Computed values

| Crystal | System | Functional | Remark | Passivation reaction energy (negative if exothermic) exchanging atoms with F2 molecules and O2 molecules (Fermi level at mid-gap of monolayer WSe2) [eV] |
|---|---|---|---|---|
| O dangling bond (backed by one Al and one H) with F in place of the O near the interface of amorphous Al2O3 on monolayer WSe2 | d_int = 1.9 Å (in a-Al₂O₃, from interface #2) | HSE06+D3(BJ) | one site in one model; includes a wider rearrangement of the stack; not checked against measurements | -1.64 |